Calculated properties

| Crystal | Case | Method | Remark | C_Q(¹⁷O) [MHz] | EFG asymmetry parameter η |
|---|---|---|---|---|---|
| a-InGaZnO4 (cooling rate 3 K/ps) | O atom (bonded to 2 In, 1 Ga and 1 Zn; to 2 In and 1 Ga without the defect; 3.92 Å from the defect) at interstitial H (charge -1; as a hydroxyl; nearest metals Zn at 2.3 Å, Zn at 2.6 Å, Zn at 2.6 Å, In at 2.7 Å and Zn at 2.9 Å) | DFT (r2SCAN) | such values missed their lab check; a learned potential made the glass; metals trap two of the electrons, and in HSE06 such forms are almost never as stable as charge +1; includes a lasting rearrangement of the glass | 2.91 | 0.18 |